Calculated properties

Task: estimate the PBEsol on HSE06 geometries result for tungsten at the hafnium position complexed with lanthanum at the hafnium position (WHf–LaHf) in monoclinic HfO2 (charge -2, spin 3/2, about C1 symmetry, nucleus: Hf with 7 O at 2.06 to 2.19 Å, 3.2 Å from the atom with the most spin) (remark: hardly checked against measurements for such a metal; the isotropic part lacks core polarization).
Answer: ¹⁷⁷Hf isotropic hyperfine parameter a_iso 9.72 MHz and ¹⁷⁷Hf dipolar HFC A_dip (A∥ = A_iso + 2A_dip) -0.13 MHz

Q: What does DD-PBE0 on HSE06 geometries give for tungsten at the hafnium position complexed with aluminum at the zirconium position (WHf–AlZr) in ordered Hf0.5Zr0.5O2 (space group Pc, monoclinic) (polar orthorhombic phase, Hf and Zr in alternate (001) planes, charge 0, spin 1/2, about C1 symmetry, nucleus: Hf with 7 O at 2.06 to 2.30 Å, 3.44 Å from the atom with the most spin) (remark: hardly checked against measurements for such a metal; the isotropic part lacks core polarization)?
A: The ¹⁷⁷Hf isotropic hyperfine parameter a_iso is 16.7 MHz and the ¹⁷⁷Hf dipolar HFC A_dip (A∥ = A_iso + 2A_dip) is 0.91 MHz.

Q: What does PBEsol on HSE06 geometries give for lanthanum at the hafnium position complexed with fluorine at the oxygen position (LaHf–FO) in hafnon (HfSiO4) (charge -1, spin 1/2, about Cs symmetry, nucleus: Hf with 7 O at 2.07 to 2.22 Å and 1 F at 2.37 Å, 3.31 Å from the atom with the most spin) (remark: this charge is never the stable one; the isotropic part lacks core polarization)?
A: The ¹⁷⁷Hf isotropic hyperfine parameter a_iso is 13.2 MHz and the ¹⁷⁷Hf dipolar HFC A_dip (A∥ = A_iso + 2A_dip) is 1.32 MHz.